| formula | symmetry | system | theory | remark | result |
|---|---|---|---|---|---|
| BaMgAl₃ | I-4m2 | +1% uniaxial strain along [100] | SevenNet-l3i5 (machine-learned potential) | - | strain energy per atom 0.349 meV/atom; σ_uniaxial (tensile > 0) 0.444 GPa |
| BeHg₃TeS₃ | R3m | -2.4% uniaxial strain along [1-100] | DFT (PBEsol) | - | strain energy per atom 2.111 meV/atom; σ_uniaxial (tensile > 0) -1.138 GPa |
| AcLaTl2Se2S2 | P2/m | +1.5% shear strain between [010] and [100] | r²SCAN-L | - | strain energy per atom 0.512 meV/atom; shear stress σ_s 0.369 GPa |
| BaAg₂SiS₂Te₂ | C2 | +0.8% biaxial strain in the (001) plane | DFT (PBEsol) | - | strain energy per atom 0.413 meV/atom; average in-plane normal stress (+ tensile, − compressive) 0.313 GPa |
| PbGe₈Si₃ | P3m1 | +0.75% shear strain between [1-100] and [11-20] | r2SCAN meta-GGA | - | strain energy per atom 0.126 meV/atom; shear stress σ_s 0.317 GPa |
| CuGaSeTe | I212121 | +0.8% biaxial strain in the (100) plane | DFT (PBEsol) | - | strain energy per atom 0.738 meV/atom; average in-plane normal stress (+ tensile, − compressive) 0.608 GPa |
| PbSnSeS | Pmm2 | +3% biaxial strain in the (100) plane | DFT-LDA | - | strain energy per atom 13.15 meV/atom; average in-plane normal stress (+ tensile, − compressive) 2.656 GPa |
| SiGe | Fmmm | -1% biaxial strain in the (001) plane | r2SCAN meta-GGA | - | strain energy per atom 2.337 meV/atom; average in-plane normal stress (+ tensile, − compressive) -1.593 GPa |
| Zn₄As₂IBr | I-4 | +1.6% biaxial strain in the (100) plane, other dimensions held | MACE-MPA-0 (machine-learned potential) | - | strain energy per atom 3.526 meV/atom; average in-plane normal stress (+ tensile, − compressive) 1.248 GPa |
| V₂MoO₈ | Cmm2 | +2% biaxial strain in the (001) plane, other dimensions held | CHGNet 0.3.0 (machine-learned potential) | - | strain energy per atom 11.09 meV/atom; average in-plane normal stress (+ tensile, − compressive) 6.261 GPa |
| Ta₂O₅ | Cmmm | +3.6% shear strain between [100] and [010] | PET-MAD-S 1.6+D3(BJ) (machine-learned potential) | - | strain energy per atom 0.685 meV/atom; shear stress σ_s 0.454 GPa |
| NaGeSb | P6₃mc | +2% biaxial strain in the (0001) plane | r²SCAN+SOC | - | strain energy per atom 5.455 meV/atom; average in-plane normal stress (+ tensile, − compressive) 1.469 GPa |
| SnGeS4 | I-4 | +4.5% biaxial strain in the (100) plane, other dimensions held | DFT-LDA | - | strain energy per atom 17.44 meV/atom; average in-plane normal stress (+ tensile, − compressive) 2.481 GPa |
| Sn2GeSi | P-4m2 | -1% biaxial strain in the (001) plane | revTPSS | - | strain energy per atom 1.631 meV/atom; average in-plane normal stress (+ tensile, − compressive) -0.959 GPa |
| AgInTe2 | I-42d | +2.25% uniaxial strain along [110] | DFT (PBEsol) | - | strain energy per atom 2.056 meV/atom; σ_uniaxial (tensile > 0) 0.891 GPa |
| Mo4W5 | P-3m1 | +4.5% shear strain between [1-100] and [0001] | TM | doubtful | strain energy per atom 15.51 meV/atom |
| Sr₂CdO₃ | Imm2 | +0.8% biaxial strain in the (001) plane | OFR2 | - | strain energy per atom 1.085 meV/atom; average in-plane normal stress (+ tensile, − compressive) 1.489 GPa |
| Si₇C | P-4m2 | +1% biaxial strain in the (001) plane, other dimensions held | GFN1-xTB (tight binding) | - | strain energy per atom 2.737 meV/atom; average in-plane normal stress (+ tensile, − compressive) 2.342 GPa |
| RbCa2Cl5 | Immm | +3.6% shear strain between [010] and [100] | mBEEF | - | strain energy per atom 0.676 meV/atom; shear stress σ_s 0.247 GPa |
| V₇Cr | I4/mmm | +1.5% biaxial strain in the (001) plane | PET-MAD-S 1.6 (machine-learned potential) | - | strain energy per atom 4.011 meV/atom; average in-plane normal stress (+ tensile, − compressive) 3.212 GPa |
| BaAg₂SnS₄ | I222 | -2.4% uniaxial strain along [010] | r2SCAN meta-GGA | - | strain energy per atom 1.374 meV/atom; σ_uniaxial (tensile > 0) -0.735 GPa |
| InAlSb₂ | R3m | +1.5% biaxial strain in the (0001) plane | DFT (PBEsol) | - | strain energy per atom 3.977 meV/atom; average in-plane normal stress (+ tensile, − compressive) 1.439 GPa |
| Al₅P₄As | I-4m2 | -2.4% uniaxial strain along [100] | r2SCAN meta-GGA | - | strain energy per atom 5.269 meV/atom; σ_uniaxial (tensile > 0) -3.378 GPa |
| Al₃InSe₄ | Pm-3m | +0.8% uniaxial strain along [110] | PET-MAD-S 1.6 (machine-learned potential) | - | strain energy per atom 0.212 meV/atom; σ_uniaxial (tensile > 0) 0.464 GPa |
| Al₃P₂As | I-4m2 | +1.5% biaxial strain in the (001) plane, other dimensions held | DFT (PBEsol) | - | strain energy per atom 5.203 meV/atom; average in-plane normal stress (+ tensile, − compressive) 2.590 GPa |
| spinel CdIn₂O₄ | - | +1% uniaxial strain along [001] | DFT (PBEsol) | - | strain energy per atom 0.364 meV/atom; σ_uniaxial (tensile > 0) 0.853 GPa |
| InAl₄P₄As | R3m | +2% uniaxial strain along [1-100], other dimensions held | DFT (PBEsol) | - | strain energy per atom 3.787 meV/atom; σ_uniaxial (tensile > 0) 2.746 GPa |
| Zn₅S₃SeTe | R3m | +3% biaxial strain in the (10-10) plane | DFT (PBEsol) | - | strain energy per atom 14.00 meV/atom; average in-plane normal stress (+ tensile, − compressive) 3.369 GPa |
| CdZn₃Se₃Te | P3m1 | -0.75% uniaxial strain along [11-20] | WC | - | strain energy per atom 0.154 meV/atom; σ_uniaxial (tensile > 0) -0.329 GPa |
| Ruddlesden-Popper Ba2SnO4 | I4/mmm | +4.5% uniaxial strain along [100] | r2SCAN meta-GGA | - | strain energy per atom 14.54 meV/atom; σ_uniaxial (tensile > 0) 6.194 GPa |
| chalcopyrite CuInS₂ | - | +3% biaxial strain in the (001) plane | vdW-DF-cx | - | strain energy per atom 8.445 meV/atom; average in-plane normal stress (+ tensile, − compressive) 1.906 GPa |
| CuNiGe₃O₈ | Cm | -2.25% biaxial strain in the (100) plane | r2SCAN meta-GGA | doubtful: two programs disagree under PBEsol | strain energy per atom 14.87 meV/atom |